PBEsol+SOC gives Ni₃Au₃Pd₂ (space group C222) a net magnetization of 0.23 μB per atom.
HSE06 predicts that HfAu₄Zn₃ (space group P4/mmm) has a calculated bandgap of 0.00 eV.
PBEsol gives CdRhF₆ (space group R3̄) (remark: without LO-TO splitting) a highest-frequency Γ mode without LO–TO splitting of 591 cm⁻¹.
r²SCAN gives La2ScGa2 (space group Immm) a density of 5.646 g cm⁻³, a mean nearest-neighbour distance of 3.002 Å, a lattice parameter a of 4.555 Å, a lattice parameter b of 6.639 Å, a c-axis lattice parameter of 8.991 Å and an average of the 3 shortest interatomic distances from the Ga site of 2.975 Å.
LDA predicts that ScGaAl₂N₄ (space group Pm) (at a pressure of 8 GPa) has a calculated E_g (direct) of 3.328 eV.
r²SCAN predicts that Cu₂Ag₃ (space group C2/m) has an electronic density of states near the Fermi level (within about 0.2 eV) of 0.265 states/eV per atom.
HSE06 gives BaSrPtGa (space group R3m) (at 2 GPa) a minimum optical phonon frequency ω_min at the Γ point (imaginary modes negative) of 54.65 cm⁻¹.
AM05+SOC gives InAl₂NP₂ (space group Imm2) a calculated bandgap of 0.88 eV.